compound & symmetry & system & functional & remark & electron effective mass [electron masses] & observed \\
\hline
matlockite-type PbFBr & - & at the lattice parameters of PbFCl & WC & - & 0.37 & - \\
zinc-blende CdS & F-43m & - & RPBE & - & 0.14 & CdS (P63mc): electron mass 0.2 m_e (0 K) \\
monoclinic K$_5$RbCl$_6$ & C2/m, No. 12 & +2.25% biaxial strain in the (100) plane & DFT-PBEsol & - & 0.44 & - \\
NaScSn$_{2}$O$_{6}$ & I$\bar{4}$2m, #121 & - & BLYP & - & 0.32 & - \\
Sr$_{3}$CdPtO$_{6}$ & R$\bar{3}$c, #167 & at the lattice parameters of Sr$_{3}$MgPtO$_{6}$ & DFT-PBE & - & 0.40 & - \\
α-trisilicon tetranitride & P31c, #159 & applied [1$\bar{1}$00]–[0001] shear of +3% & DFT-PBE & - & 0.66 & Si3N4 (amorphous): electron mass 0.5 m_e (film, approximate value) \\
La$_{2}$FeBiO$_{6}$ & R$\bar{3}$, #148 & - & revPBE & not the ground state; doubtful: the gap is so narrow that the bands may be inverted & 0.97 & - \\
LiLaV2O7 & I-4m2 & +3% uniaxial strain along [110] & DFT-PBEsol & doubtful: the gap is so narrow that the bands may be inverted & 0.36 & - \\